Calculated properties

We ran rev-vdW-DF2 on CHNH2 adsorbed on Co(0001) and found that its net adsorbate charge (Bader partitioning of the electron density) is -0.32 e, its ΔWF on adsorption, 0.85 nm² per adsorbate is -1.02 eV and its highest harmonic vibrational frequency of the adsorbate is 3454 cm-1.